r²SCAN+rVV10 run on m-Hf0.5Zr0.5O2 (-111) slab in vacuum (P21/c, 6 cation layers), Ba-doped on Hf sites, 1 Ba and 1 O vacancy per 44 Å² cell, Hf and Zr alternating by plane, bare, dopants in the second cation layer (remark: not checked against measurements) finished: ECN_av(Ba) = 9.5, mean barium bond length ⟨d⟩ = 2.737 Å, avg. Ba partial charge (Bader) = 1.56 e, separation of the closest Ba–V_O pair = 4.06 Å, change in bond vectors far from the dopant atoms (mean) = 0.03 Å